## α-LiAlO2 (R-3m), neutral Li vacancy, 28-atom cell, from the pure elements
PBE+D3 results
remark: doubtful: it includes the strain energy of another functional's geometry
formation energy: 5.21 eV

## triclinic NbWMo$_{2}$S$_{8}$ (P1, #1), neutral H$_\text{i}$, 24-atom host supercell, chemical potentials taken from the elemental phases
r2SCAN+D3(BJ)-ATM results
remark: doubtful: it includes the strain energy of another functional's geometry
formation energy: -0.19 eV

## rhombohedral RhCo (R$\bar{3}$m, #166), neutral V$_\text{Co}$, Rh-rich limit, 32-atom supercell
GGA-PBE results
formation energy: 1.81 eV

## tetragonal K$_{3}$BaSe$_{2}$Cl (P4/mmm, #123), neutral K$_\text{i}$, 28-atom host supercell, chemical potentials taken from the elemental phases
r²SCAN results
remark: doubtful: it includes the strain energy of another functional's geometry
formation energy: 1.01 eV

## cubic Ni$_{6}$MnSe$_{8}$ (Fm$\bar{3}$m, #225), neutral V$_\text{Se}$ (5-fold site), 30-atom host supercell, chemical potentials taken from the elemental phases
MACE-MPA-0 (machine-learned potential) results
formation energy: 1.58 eV

## tetragonal MgGaAlSe$_{4}$ (I$\bar{4}$, #82), neutral Se$_\text{Mg}$, 35-atom host supercell, chemical potentials taken from the elemental phases
PET-OMAD-S (machine-learned potential) results
formation energy: 3.71 eV

## tetragonal LaAgSb$_{2}$ (P4/nmm, #129), neutral V$_\text{Sb}$ (4-fold site), 32-atom host supercell, chemical potentials taken from the elemental phases
r²SCAN results
formation energy: 2.09 eV

## tetragonal LiFeP (P4/nmm, #129), neutral Li$_\text{Fe}$, 24-atom host supercell, chemical potentials taken from the elemental phases
GGA-PBE results
formation energy: 0.71 eV